First-principles data

## a shorted capacitor of wurtzite AlN (0001) between Rh(111) electrodes, 8 cation planes thick, fcc Rh strained to fit the film, abrupt single-domain model, at the interface that the polarization points away from
r²SCAN+rVV10 results
remark: not checked against measurements
N(film)–Rh(electrode) contacts per unit interface area: 12.0 per nm²
minimum distance between N in the film and Rh in the electrode: 2.14 Å
average N(film)–Rh(electrode) contact distance: 2.16 Å
Al(film)–Rh(electrode) contacts per unit interface area: 12.0 per nm²
minimum distance between Al in the film and Rh in the electrode: 2.74 Å
average Al(film)–Rh(electrode) contact distance: 2.75 Å

## Rh(111)/w-GaN(0001)/Rh(111) capacitor in short circuit, 8 cation planes thick, fcc Rh strained to fit the film, abrupt single-domain model, at the interface that the polarization points away from
r²SCAN+rVV10 results
remark: not checked against measurements
N(film)–Rh(electrode) contacts per unit interface area: 11.4 per nm²
minimum distance between N in the film and Rh in the electrode: 2.11 Å
average N(film)–Rh(electrode) contact distance: 2.12 Å
Ga(film)–Rh(electrode) contacts per unit interface area: 26.6 per nm²
minimum distance between Ga in the film and Rh in the electrode: 2.68 Å
average Ga(film)–Rh(electrode) contact distance: 3.02 Å

## RhAl/Al0.67Sc0.33N/RhAl stack in short circuit ((0001)-oriented wurtzite film, Rh-terminated (001) electrodes), 8 cation planes thick, ordered alloy with zigzag chains of the rarer cation, CsCl-type RhAl strained to fit the film, abrupt single-domain model, at the interface that the polarization points toward
r²SCAN+rVV10 results
remark: not checked against measurements; the electrode is strained by up to 5.3%
N(film)–Rh(electrode) contacts per unit interface area: 7.2 per nm²
minimum distance between N in the film and Rh in the electrode: 2.38 Å
average N(film)–Rh(electrode) contact distance: 2.44 Å
Al(film)–Rh(electrode) contacts per unit interface area: 21.7 per nm²
minimum distance between Al in the film and Rh in the electrode: 2.47 Å
average Al(film)–Rh(electrode) contact distance: 2.69 Å